MgCd5Te6 [C222]; r²SCAN; m_e* 0.11 mₑ
Rb₂SeCl₆ [Fm3̄m, No. 225]; TASK; m_e* 0.84 mₑ
magnesium titanate (MgTiO₃) [P4mm, No. 99], fixed MgHfO₃ cell; LDA+U (remark: doubtful); m_e* 1.07 mₑ
YBiO₄ [I4₁/amd, No. 141]; mBJ; m_e* 0.41 mₑ